According to DD-PBE0 on HSE06 geometries, a vacancy–Al defect pair (V_N–Al_Si) in sinoite (disilicon dinitride oxide) (q = +1, S = 1/2, approximately C1 symmetry) (remark: this charge is never the stable one; not fully relaxed) has a total net spin on aluminum atoms of 0.02 electrons, a total net spin on nitrogen atoms of 0.23 electrons, a total net spin on oxygen atoms of 0.09 electrons and a total net spin on silicon atoms of 0.66 electrons. According to HSE06 hybrid DFT, V_O defect in the interface region of a-HfO2 on a-In3GaZn2O8 (1.2 Å into the amorphous In3GaZn2O8 from interface 1, total charge +1, reaction: H in the O vacancy → the vacancy + H on a nearby anion) (remark: one path at one site in one model; the products have a lower arrangement; not checked against measurements) has a reverse energy barrier of 0.76 eV and an energy of reaction (final minus initial state) of 0.13 eV. At the HSE06 (relaxed in HSE06) level, hydrogen interstitial in melt-quenched amorphous InGaZnO4 (270 K/ps) (model 1 (168 atoms/cell), Fermi level at EC, reservoir ½H2) (remark: a learned potential made the glass; the activation energy is too high, to judge by measurements) shows a combined formation (lowest) and long-range migration energy, E_f + Eb, in the +1 charge state of 0.53 eV. At the rev-vdW-DF2 level, the reaction Mo(C6H6)2* → Mo(cyclo[CCHCHCHCHCH])(C6H6)* + H* on Mo(110) precovered with 1.1 C6H6 per nm² (supercell area of 1.75 nm²) shows a length of the breaking C-H bond in the transition state of 1.62 Å, an imaginary frequency of the transition state (magnitude, rigid slab) of 1013 cm^-1, a total net Bader charge of the adsorbed species in the TS geometry of -1.12 e and an E_ZPE(TS) − E_ZPE(IS) of -0.17 eV. According to LC-ωPBE-D3(BJ)/SMD//B3LYP-D4 with no outer waters, the aqueous conversion of [Ga(C6H4O2)2(H2O)]⁻ (trigonal bipyramidal, singlet, ligand bound by 4 phenolic O) to [Ga(C6H4O2)2]⁻ (tetrahedral, singlet, ligand bound by 4 phenolic O) (balanced by liquid water; ligand, in any protonation state: catecholate) (remark: not checked against measurements) has a standard Gibbs energy change (ΔG°, 25 °C) of -4.4 kJ/mol. At the HSE06 hybrid DFT level, vanadium on Mo's site beside a vacancy of Te in free-standing monolayer 2H-MoTe2 (remark: not checked against measurements) shows an Eb for neutral pair from neutral constituents (energy released on pairing) of 0.43 eV. According to binary-encounter-Bethe (BEB) theory on Hartree-Fock orbitals with an ωB97M-V threshold, gaseous CuH2 (name: copper dihydride) (remark: not checked against measurements; its ionization threshold is unsure; Hartree-Fock's electronic state may differ from DFT's) has a peak electron-impact TICS of 4.01 Å² and an electron impact energy at maximum σ_ion of 74 eV. At the B2GP-PLYP-D3(BJ)//ωB97X-D3(BJ) level, the gas-phase dissociation Zn(Me-amd)2 → Zn(Me-amd) + Me-amd (Me-amd: N,N'-dimethylacetamidinato) (remark: not checked against measurements) shows a BDE(0 K) of 3.82 eV. At the r²SCAN+rVV10//rev-vdW-DF2 level, SiCl2CH2CHCH2(a) → CH2CHCH2(a) + SiCl2(a) at the Si-terminated NiSi2(111) surface (remark: the same calculation in rev-vdW-DF2 missed its lab check) shows an ETS − EIS, with the adsorbed reactant as initial state of 1.33 eV. At the r²SCAN ΔSCF on r²SCAN+rVV10 geometries level, an N atom (in C6H16N, which has no bond to the surface; bonded to H and 3 C; donating an H bond to O) of reacted NEt3 (turned into C6H16N (with H from the slab, with no bond to the surface)) on amorphous SiO2 with a surface OH density of 4.1 nm⁻² (coverage 0.69 × 10¹⁴ cm⁻²) (remark: its lab check passed, but had no case like this; one small patch, and a learned potential made the glass; the surface is metastable, as it has a lower form; other products may be lower) shows an EB(N 1s) (adsorbate-free surface E_vac = 0, calibrated to one experimental line) of 406.91 eV. According to transition-state theory on r²SCAN-D4//PBE0-D3(BJ), the gas-phase reaction Rh(acac)3 + H2O → Rh(OH)(acac)2 + Hacac (acac: acetylacetonato) (remark: not checked against measurements; the saddle lies below the separated products; a lower saddle may have been missed; the barrier from the reactants' complex may be much higher) has a base-10 logarithm of the per-molecule reaction rate in s⁻¹ at 200 °C and p(co-reactant) = 100 Pa of -8.6, a base-10 logarithm of the per-molecule reaction rate in s⁻¹ at 300 °C and p(co-reactant) = 100 Pa of -6.6 and a base-10 logarithm of the per-molecule reaction rate in s⁻¹ at 400 °C and p(co-reactant) = 100 Pa of -5.1. According to scalar-relativistic ωB97M-V, an isolated Ar⁰–Re⁰ atom pair (lowest state found, referenced to the free atoms) (remark: not checked against measurements; lacks spin-orbit coupling, which matters here) has a two-body interaction energy at 2.8 Å separation of 0.408 eV, a two-body interaction energy at 3 Å separation of 0.227 eV, a two-body interaction energy at 3.25 Å separation of 0.096 eV and a two-body interaction energy at 3.5 Å separation of 0.030 eV.